Calculations on dissociative electron ionisation of an isolated MnH(CO)3 molecule into MnH(CO)2⁺, neutral CO and 2 outgoing electrons with PBE0-D3(BJ)//ωB97X-D3(BJ) (remark: not checked against measurements; a ground state's spin is unsure) yield a thermodynamic threshold energy at 0 K of 7.97 eV.